PBEsol predicts that InScSi₂O₇ (C2) ((001) biaxial strain, ε∥ = +2%, ε⊥ = 0) has an energy relative to the unstrained cell of 9.628 meV/atom and a mean in-plane stress, positive in tension of 6.697 GPa.
PET-OMAD-S (machine-learned potential) predicts that Pt₂Mo (Immm) (+1.2% isotropic strain within the (001) plane) has an energy relative to the unstrained cell of 7.071 meV/atom and a mean in-plane stress, positive in tension of 6.245 GPa.
MACE-MPA-0 (machine-learned potential) gives Ti₃SrBa₂O₉ (P3m1) (-1.5% isotropic strain within the (001) plane) (remark: doubtful: the cells may differ in a second way, such as a distortion that only some of them made, so their differences needn't come from the stated change) an energy relative to the unstrained cell of 5.137 meV/atom and a mean in-plane stress, positive in tension of -4.578 GPa.
MACE-MPA-0 (machine-learned potential) predicts that La3TaO7 (Cmmm) (-0.5% biaxial strain in the (001) plane) has an energy relative to the unstrained cell of 0.514 meV/atom and a mean in-plane stress, positive in tension of -1.066 GPa.
PET-MAD-S 1.6 (machine-learned potential) gives ZrVW (Imma) (-1% biaxial strain in the (001) plane) an energy relative to the unstrained cell of 2.522 meV/atom and a mean in-plane stress, positive in tension of -2.338 GPa.
PBEsol gives CoRhAs (Pnma) (uniaxial strain ε = +3.6% along [010]) (remark: doubtful: it includes the strain energy of another functional's geometry) an energy relative to the unstrained cell of 14.97 meV/atom.
PET-OMat-S (machine-learned potential) predicts that ordered In₀.₅Al₀.₅N (Pmc2₁) (+0.8% isotropic strain within the (001) plane) has an energy relative to the unstrained cell of 1.667 meV/atom and a mean in-plane stress, positive in tension of 2.514 GPa.
PBEsol gives Hf3Ru3As2P (P-6) (-3% biaxial strain in the (11-20) plane) (remark: doubtful) an energy relative to the unstrained cell of 34.67 meV/atom.
GFN1-xTB (tight binding) gives BN (P-6m2) (+1.6% biaxial strain in the (0001) plane, other dimensions held) an energy relative to the unstrained cell of 15.18 meV/atom and a mean in-plane stress, positive in tension of 15.77 GPa.
MACE-MPA-0 (machine-learned potential) predicts that MoHfN₂ (P-6m2) ((10-10) biaxial strain, ε∥ = +1.6%, ε⊥ = 0) has an energy relative to the unstrained cell of 11.52 meV/atom and a mean in-plane stress, positive in tension of 9.969 GPa.
PBE predicts that ordered Mg₀.₇₅Cd₀.₁₂₅Zn₀.₁₂₅O (P4/mmm) (+0.75% isotropic strain within the (001) plane) has an energy relative to the unstrained cell of 0.840 meV/atom and a mean in-plane stress, positive in tension of 1.873 GPa.
PBE gives CSi₃ (R3m) (+1.2% isotropic strain within the (0001) plane) (remark: doubtful) an energy relative to the unstrained cell of 1.287 meV/atom.
PET-OMAD-S (machine-learned potential) gives M'-TaYO₄ (uniaxial strain ε = +1% along [010]) an energy relative to the unstrained cell of 0.533 meV/atom and a uniaxial stress, positive in tension of 1.374 GPa.
GFN1-xTB (tight binding) gives ordered AlP₀.₅As₀.₅ (R3m) (+3% uniaxial deformation along [0001], cell otherwise fixed) an energy relative to the unstrained cell of 7.352 meV/atom and a uniaxial stress, positive in tension of 3.565 GPa.
LDA gives ordered In₀.₅Ga₀.₅N (P-4m2) (+4.5% uniaxial deformation along [001], cell otherwise fixed) an energy relative to the unstrained cell of 18.46 meV/atom and a uniaxial stress, positive in tension of 9.902 GPa.
MACE-MPA-0 (machine-learned potential) gives SnPbLi₂ (P4/mmm) (uniaxial strain ε = -1.5% along [110]) an energy relative to the unstrained cell of 0.406 meV/atom and a uniaxial stress, positive in tension of -0.406 GPa.
EAM (force field) gives CuNi₂Co₂ (R3m) ((0001) biaxial strain, ε∥ = +1.5%, ε⊥ = 0) an energy relative to the unstrained cell of 5.838 meV/atom and a mean in-plane stress, positive in tension of 5.321 GPa.
PBEsol predicts that Ta₂Pt₃Se₈ (Pbam) ((001) biaxial strain, ε∥ = -3%, ε⊥ = 0) has an energy relative to the unstrained cell of 10.20 meV/atom and a mean in-plane stress, positive in tension of -2.608 GPa.
PBE gives ordered SnS₀.₂Te₀.₈ (I4/mmm) (-0.5% isotropic strain within the (001) plane) an energy relative to the unstrained cell of 0.602 meV/atom and a mean in-plane stress, positive in tension of -0.602 GPa.
PBE gives ordered Hf₀.₅Zr₀.₅O₂ (P-4m2) (uniaxial strain ε = +3% along [110]) an energy relative to the unstrained cell of 12.45 meV/atom and a uniaxial stress, positive in tension of 11.77 GPa.
PET-OMAD-S (machine-learned potential) gives AlRu₂Ta (P4/mmm) (uniaxial strain ε = -1.5% along [100]) an energy relative to the unstrained cell of 3.497 meV/atom and a uniaxial stress, positive in tension of -5.218 GPa.
PET-OMAD-S (machine-learned potential) gives GeSi₂O₆ (C2) (+0.8% isotropic strain within the (100) plane) an energy relative to the unstrained cell of 0.423 meV/atom and a mean in-plane stress, positive in tension of 0.663 GPa.
PET-MAD-S 1.6 (machine-learned potential) gives Al₃Sc₄N₇ (R-3m) (-1.5% isotropic strain within the (0001) plane) an energy relative to the unstrained cell of 7.895 meV/atom and a mean in-plane stress, positive in tension of -8.695 GPa.
optB88-vdW gives ZnHg₂Pd (Pmm2) (-1.5% isotropic strain within the (001) plane) (remark: doubtful) an energy relative to the unstrained cell of 2.060 meV/atom.